Simulation summary

Within r2SCAN+rVV10, orthorhombic Ba₃WO₅Cl₂ (space group Imm2, no. 44) is found to have a calculated volume deformation potential a_V of the bandgap of 1.73 eV, a bandgap shift per unit pressure of -39.3 meV per GPa and a calculated volume deformation potential of the minimum direct band gap of 1.73 eV. Within r2SCAN+rVV10, orthorhombic Bi₂Se₃ (space group Immm, no. 71) is found to have a calculated volume deformation potential a_V of the bandgap of 3.13 eV, a bandgap shift per unit pressure of -119.2 meV per GPa and a calculated volume deformation potential of the minimum direct band gap of 3.13 eV.